First-principles data

We ran r2SCAN+rVV10 on triclinic Na7Dy3Cl16 in No. 2 and found that its average volume per atom is 25.9 A^3/atom. We ran r2SCAN on triclinic SrCdAs2O7 in No. 2 and found that its high-frequency dielectric constant ε_∞ (r2SCAN) is 3.25. When orthorhombic TiPtSi in No. 62 is calculated with r2SCAN, the average volume per atom is 14.8 A^3/atom. We ran PBEsol on a 0.5 µm thick AlInAs2 layer with a doping concentration of 5 × 10¹⁶ cm⁻³ and found that its excess energy over the binary phases is 10.8 meV/atom. When a doped Si layer (d = 40 nm, N_P = 6×10²⁰ cm⁻³) on a substrate with N_B = 1×10¹⁸ cm⁻³ after t = 0.0016 s at T = 1150 °C is calculated with PBEsol, the sheet rho is 129 Ω/sq and the surface concentration of electrically active dopant is 31.9 10¹⁹ cm⁻³. When the B2 ZrRh(110) surface is calculated with r2SCAN+rVV10, the surface energy γ is 1.73 J m⁻². We ran r2SCAN+rVV10 with independent particles and HSE06's gap, at 589 nm on tetragonal Cs3MgBrCl4 in No. 140 (gap: HSE06, wavelength: 589, thickness: 500) and found that its index of refraction at λ = 589 nm (if hν is below the direct bandgap) is 1.66 and its birefringence at 589 nm (if below the direct band gap) is 0.004. We ran LDA on MgPd2In2Sn in R3m and found that its mass per unit volume is 7.93 g/cm³ and its density of states at the Fermi level is 0.38 per eV per atom.